Simulation summary

Q: What does GGA-PBEsol give for As2 Ca1 Pd2 (No. 139)?
A: The density of states within about 0.2 eV of the Fermi energy is 0.367 states/eV per atom.

Task: estimate the GGA-PBEsol result for a sheet of Nb1 Se2 (No. 194) (1L).
Answer: density of states within about 0.2 eV of the Fermi energy 0.879 states/eV per atom

Q: What does LDA give for the (110) surface of LiAg2Ge (Fm-3m) (11.4 Å film)?
A: The density of states within about 0.2 eV of the Fermi energy is 0.215 states/eV per atom.

Task: estimate the GGA-PBEsol result for the (010) Nb1 W1 surface (No. 65) (slab thickness = 11.3 Å).
Answer: density of states within about 0.2 eV of the Fermi energy 0.786 states/eV per atom

Task: estimate the GGA-PBEsol result for the (110) Al1 Ru2 Ti1 surface (No. 123) (slab thickness = 4.3 Å) (remark: doubtful).
Answer: density of states within about 0.2 eV of the Fermi energy 1.270 states/eV per atom

Q: What does GGA-PBEsol give for ordered W0.5Mo0.5N (No. 164)?
A: The density of states within about 0.2 eV of the Fermi energy is 0.434 states/eV per atom and the average vF is 7.478 10⁵ m/s.

Q: What does r²SCAN give for the (001) surface of TiGeSi (C2/c) (6.5 Å film)?
A: The density of states within about 0.2 eV of the Fermi energy is 0.877 states/eV per atom.

Q: What does GGA-PBE give for the (001) Bi1 In1 surface (No. 129) (slab thickness = 19.5 Å) (remark: doubtful)?
A: The density of states within about 0.2 eV of the Fermi energy is 0.288 states/eV per atom.

Task: estimate the r2SCAN+rVV10 result for the (101) surface of tetragonal BaFe2As2 (I4/mmm) (3.8 Å film) (remark: doubtful).
Answer: density of states within about 0.2 eV of the Fermi energy 0.735 states/eV per atom

Task: estimate the vdW-DF result for the (11-20) WC-type NbN surface (slab thickness = 10.4 Å).
Answer: density of states within about 0.2 eV of the Fermi energy 0.474 states/eV per atom

Q: What does GGA-PBEsol give for a (11-20) film of Si2 Sr1 (roughly 10 angstroms thick) (remark: doubtful)?
A: The density of states within about 0.2 eV of the Fermi energy is 0.263 states/eV per atom.

Q: What does r²SCAN give for the (100) Ge2 Pt1 Zr1 surface (No. 31) (slab thickness = 6.1 Å)?
A: The density of states within about 0.2 eV of the Fermi energy is 0.394 states/eV per atom.